Computed values

Task: estimate the r²SCAN result for amorphous HfSiO4 with one added Mn atom (defect charge 0, ensemble average over cells) (remark: not checked against measurements; a learned potential made the glass; a lower path may be missing).
Answer: barrier for 10 Å migration out of its deepest site 1.98 eV

Q: What does r2SCAN+rVV10 on r2SCAN geometries give for amorphous La2Si2O7 with one added Rh atom (defect charge 0, ensemble average over cells) (remark: not checked against measurements; a learned potential made the glass)?
A: The barrier for 10 Å migration out of its deepest site is 1.72 eV.